With r²SCAN+rVV10, we obtain for PaBrCl3 in No. 12 a bromine electric field gradient (V_zz) of 12.0 ×10²¹ V/m², a quadrupole asymmetry parameter for bromine of 0.74, a Br NQCC (absolute value) of 89.5 MHz and a highest ν_NQR(Br) of 48.6 MHz. Calculations on Ir2ZnSi in No. 63 with r2SCAN meta-GGA yield a zinc electric field gradient (V_zz) of -3.40 ×10²¹ V/m², a quadrupole asymmetry parameter for zinc of 0.13, a Zn NQCC (absolute value) of 10.0 MHz, a highest ν_NQR(Zn) of 3.00 MHz, a silicon electric field gradient (V_zz) of -4.03 ×10²¹ V/m² and a quadrupole asymmetry parameter for silicon of 0.46. Calculations on C7H6BrN3O in P-1 with r²SCAN+rVV10 yield an oxygen electric field gradient (V_zz) of -11.5 ×10²¹ V/m², a quadrupole asymmetry parameter for oxygen of 0.93, an O NQCC (absolute value) of 7.12 MHz, a highest ν_NQR(O) of 1.91 MHz, a bromine electric field gradient (V_zz) of 74.6 ×10²¹ V/m² and a quadrupole asymmetry parameter for bromine of 0.06. With r²SCAN+rVV10, we obtain for AuInZrTe3 in No. 63 an indium electric field gradient (V_zz) of 0.44 ×10²¹ V/m², a quadrupole asymmetry parameter for indium of 0.79, an In NQCC (absolute value) of 8.21 MHz, a highest ν_NQR(In) of 1.30 MHz, a zirconium electric field gradient (V_zz) of -5.32 ×10²¹ V/m² and a quadrupole asymmetry parameter for zirconium of 0.63.